formula; functional; remark; log10 of the forward rate constant in s⁻¹ (200 °C); log10 of the forward rate constant in s⁻¹ (300 °C); log10 of the forward rate constant in s⁻¹ (400 °C); log10 of the backward rate constant in s⁻¹ (300 °C, per site at unit coverages)
SiClN(C(CH3)(NCH3))(CH3)* → SiN(C(CH3)(NCH3))(CH3)* + Cl* over NiSi(010), Ni/Si termination, axes b < a < c; harmonic transition-state theory on optB88-vdW//rev-vdW-DF2; the same calculation in rev-vdW-DF2 missed its lab check on barriers; 8.7; 9.6; 10.2; 8.8